Calculated properties

Crystal; Case; Functional; Remark; net charge on the attacked Se by Bader partitioning [e]; Bader charge on the leaving Se atom [e]; Atoms-in-molecules (AIM) net charge of the molecule's oxygen [e]; net Bader charge on the transferring H [e]
As₂Se₃ with an amorphous structure; reaction Se-Se + H2O → Se-OH + H-Se of one molecule with one Se-Se bond, at one 2.37 Å bond picked as typical, with the attacked Se bonded to 1 Se and 1 As, and the leaving Se to 1 Se and 1 As at an angle of 101° to the bond, in the product; r2SCAN+rVV10; a learned potential made the glass; 0.30; -0.12; -1.09; -0.04